Calculated properties

r²SCAN+D3(BJ) predicts that Sn2GeSe6 (space group C2/m) has a calculated smallest direct gap of 0.451 eV.
LDA gives the (11-20) surface of Cd2Zn3S3Se2 (space group R3m) (7.9 Å film) an electron affinity of 4.24 eV.